[DFT (r2SCAN)] beta-WB in No. 63, C on the B site (C_B), on 1 of 14 sublattice sites: average DOS within approximately ±0.4 eV of the Fermi level = 0.369 states/eV per atom